First-principles data

DFT (PBE) predicts that the (11-20) surface of Cd2SSe (R-3m) (7.9 Å film) has an E_vac − E_CBM of 4.93 eV.

DFT (PBE) gives the (110) surface of Pd (Fm-3m) (4.1 Å film) an average DOS within approximately ±0.2 eV of the Fermi level of 2.651 states/eV per atom.

DFT (PBEsol) predicts that N substituting for O (site 2 of 2) in BaZrO3 (Cmmm) (under +0.8% of biaxial strain in the (110) plane, 16.7% N) has a total magnetic moment per cell of 1 μ_B and a largest atomic spin magnetic moment of 0.618 μ_B.

DFT (LDA) predicts that a neutral H interstitial in Ge4Si (C2/m) (30-atom cell) has a maximum host-atom displacement of 0.453 Å.